Calculated properties

- C9H10N4O2S (space group P-1, #2): r2SCAN+rVV10 average Bader volume per C atom 9.4 Å³, average Bader volume per H atom 5.0 Å³, average Bader volume per O atom 16.4 Å³, average Bader volume per N atom 12.3 Å³, average Bader volume per S atom 30.1 Å³
- La2GeRuO8 (space group C2): r²SCAN net magnetization 0.00 μB per atom
- C10H8CaF4O6 (space group C2/c, #15): r2SCAN+rVV10 mass density 1.66 g/cm³
- Fe2Ni (space group Immm, #71): r²SCAN optical dielectric constant (real part, 633 nm) -2.0, ε_2 at 633 nm 22
- BaRu4Sb12 (space group Im-3): r²SCAN DOS at the Fermi level (SOC included) 0.43 per eV per atom
- SbS2 (space group C2/m, #12): r2SCAN+rVV10 hole density-of-states effective mass 1.3 m₀, effective valence band density of states (300 K) 3.8e+19 per cm³, energy spacing of the two uppermost valence bands 0.53 eV
- La3Sn4Bi (space group I4/mcm, #140), recoil-free γ-ray resonance absorption by tin-119: r²SCAN Sn isomer shift δ (vs. CaSnO3 or SnO2) 2.20 mm/s, quadrupole splitting ΔE_Q of Sn -0.52 mm/s, EFG V_zz (Sn) 5.87 ×10²¹ V/m², electric field gradient asymmetry η at the tin nucleus 0.62
- Ti2AlB6 (space group P6/mmm): r²SCAN Al NQCC (absolute value) 2.46 MHz, highest pure quadrupole resonance frequency of aluminum 0.738 MHz
- Zr4Ru3Ir (space group Pmmm): r²SCAN plasma energy 4.55 eV, Fermi velocity v_F (rms) 5.43 ×10⁵ m/s, resistivity–mean free path product (ρλ) 14.3 ×10⁻¹⁶ Ω m², ω_p,min 4.13 eV, Drude plasma energy (maximum over directions) 4.87 eV, product of resistivity and electron mean free path along the most favourable axis 11.9 ×10⁻¹⁶ Ω m²
- Y4CAsSe2 (space group P2/m, #10): r²SCAN EFG V_zz (C) -0.24 ×10²¹ V/m², electric field gradient asymmetry η at the carbon nucleus 0.40, EFG V_zz (As) 1.59 ×10²¹ V/m², electric field gradient asymmetry η at the arsenic nucleus 0.15, As NQCC (absolute value) 11.9 MHz, highest pure quadrupole resonance frequency of arsenic 5.99 MHz
- Y2Rh2Cu15 (space group R-3m, #166): r²SCAN color coordinate L* 84, redness (a*) 1, b* value 2, CIELAB chroma C* 2
- NdIr2Ge2 (space group P4/nmm, #129): r²SCAN bulk modulus 169 GPa